Calculated properties

CoO10P2V2 (P21/c, no. 14) / HSE06 / ε_inf 3.63 / refractive index n 1.90 / birefringence 0.198 / normal-incidence reflectivity from ε_∞ 0.097 / electronic dipole polarizability 19.0 Å³ per formula unit
β-GaSe (P63/mmc) / r2SCAN and r2SCAN+rVV10 / ε_inf 6.78 / ionic permittivity 2.07 / refractive index n 2.60 / birefringence 0.343 / normal-incidence reflectivity from ε_∞ 0.198 / electronic dipole polarizability 7.73 Å³ per formula unit; vs lab value: electronic permittivity = 5.76 (hexagonal, along c); GaSe (P-6m2): size of the birefringence = 0.34; GaSe (phase not stated): refractive index = 3 (at 514 nm, coarsely rounded value)
IrLa2MgO6 (R-3, no. 148) / HSE06 / ε_inf 4.95 / refractive index n 2.22 / birefringence 0.046 / normal-incidence reflectivity from ε_∞ 0.144
S8TeTi3 (R-3m, no. 166) / r2SCAN and r2SCAN+rVV10 (remark: has imaginary modes) / ε_inf 14.6 / refractive index n 3.82 / birefringence 2.038 / normal-incidence reflectivity from ε_∞ 0.342 / electronic dipole polarizability 49.9 Å³ per formula unit / highest longitudinal-optic (LO) polar mode frequency 374 cm^-1
LuNbO6Sr2 (P21/c, no. 14) / r²SCAN / ε_inf 4.33 / ionic permittivity 27.2 / refractive index n 2.08 / birefringence 0.009 / normal-incidence reflectivity from ε_∞ 0.123 / electronic dipole polarizability 17.3 Å³ per formula unit
La3MgAlS7 (P63) / HSE06 / ε_inf 5.74 / refractive index n 2.40 / birefringence 0.027 / normal-incidence reflectivity from ε_∞ 0.169 / electronic dipole polarizability 40.7 Å³ per formula unit
CaGe4O9 (C2, no. 5) / HSE06 / ε_inf 3.15 / refractive index n 1.77 / birefringence 0.031 / normal-incidence reflectivity from ε_∞ 0.078 / electronic dipole polarizability 16.9 Å³ per formula unit
Cs2H12N6Sn (P-3, no. 147) / HSE06 / ε_inf 2.98 / refractive index n 1.73 / birefringence 0.051 / normal-incidence reflectivity from ε_∞ 0.071 / electronic dipole polarizability 21.5 Å³ per formula unit
InSe3YZn (Cmcm, no. 63) / r2SCAN and r2SCAN+rVV10 / ε_inf 7.86 / ionic permittivity 27.2 / refractive index n 2.80 / birefringence 0.102 / normal-incidence reflectivity from ε_∞ 0.225 / electronic dipole polarizability 26.1 Å³ per formula unit
LiVP2O7 (lithium vanadium pyrophosphate) (P21, no. 4) / HSE06 / ε_inf 2.78 / refractive index n 1.67 / birefringence 0.062 / normal-incidence reflectivity from ε_∞ 0.062 / electronic dipole polarizability 11.5 Å³ per formula unit
Na2(NH3)3BC3N3 (Cmc21, no. 36) / r2SCAN and r2SCAN+rVV10 (remark: has imaginary modes) / ε_inf 2.54 / refractive index n 1.59 / birefringence 0.084 / normal-incidence reflectivity from ε_∞ 0.052 / electronic dipole polarizability 18.8 Å³ per formula unit / highest longitudinal-optic (LO) polar mode frequency 3554 cm^-1
Ca2O6VW (P21/c, no. 14) / r2SCAN+U and HSE06 / ε_inf 6.98 / ionic permittivity 13.0 / refractive index n 2.64 / birefringence 0.078 / normal-incidence reflectivity from ε_∞ 0.203 / electronic dipole polarizability 18.5 Å³ per formula unit
HgTeO3 (P-1) / r²SCAN / ε_inf 4.76 / ionic permittivity 12.8 / refractive index n 2.18 / birefringence 0.054 / normal-incidence reflectivity from ε_∞ 0.138 / electronic dipole polarizability 10.6 Å³ per formula unit
GeMnO12S3 (R3c, no. 161) / r2SCAN+U and HSE06 / ε_inf 2.58 / ionic permittivity 4.02 / refractive index n 1.61 / birefringence 0.009 / normal-incidence reflectivity from ε_∞ 0.054 / electronic dipole polarizability 18.0 Å³ per formula unit
K3AuSe2 (R-3c) / HSE06 / ε_inf 3.49 / refractive index n 1.87 / birefringence 0.361 / normal-incidence reflectivity from ε_∞ 0.092 / electronic dipole polarizability 22.1 Å³ per formula unit
Sr4Al6WO16 (I-43m) / r²SCAN (remark: has imaginary modes) / ε_inf 2.61 / refractive index n 1.61 / birefringence 0.000 / normal-incidence reflectivity from ε_∞ 0.055 / electronic dipole polarizability 36.0 Å³ per formula unit / highest longitudinal-optic (LO) polar mode frequency 968 cm^-1